When Fe2AlGe (iron aluminum germanide) (P4/mmm, no. 123) is calculated with RPA@PBEsol (remark: doubtful: it includes the strain energy of another functional's geometry), the energy of mixing from FeAl and FeGe in the Pm-3m structure is -47.70 meV/atom.